Computed values

- CsCl-type AuLi (space group Pm-3m, cubic): r2SCAN meta-GGA density 11.39 g/cm³, cohesive energy 3.02 eV/atom, states at Fermi level 0.222 per eV per atom